Computed values

trigonal AlRh2Si2 in P-3m1, No. 164 by RPA@r2SCAN -> energy of formation -0.64 eV/atom
rhombohedral HfN2Sc in R-3m, No. 166 by DFT (PBEsol) -> energy of formation -2.06 eV/atom